Within r²SCAN+rVV10, the etch step *RuF3 + *F → RuF4(g) (the Ru is an adatom, and takes F from the terrace) on Ru(0001) with 8.9×10¹⁴ cm⁻² F adsorbed on the terrace (1.01 nm² surface cell) (remark: not checked against measurements; the path was followed in a higher electronic state) is found to have an activation barrier from the start of the path of 0.07 eV and an Ea,rev (from the adsorbed products) of 0.68 eV.

Within ωB97M-V/SMD//B3LYP-D4, the third transition state in the aqueous cleavage of the Ge-Ge bond of Ge(GeH3)(OH)2-GeH3 (a cluster model of germanium) by water (helped by F⁻) (3 further explicit waters, etchant at 1 mol/L, direct path with no adduct; at this point: H transfer) is found to have an IAO charge on the central Ge atom of 1.32 e and a leaving Ge atom charge (IAO) of -0.20 e.